Calculated properties

compound  space group  functional  ΔE to next VB (same spin) [eV]
MnGa2F6  C2/c  r2SCAN+U  0.00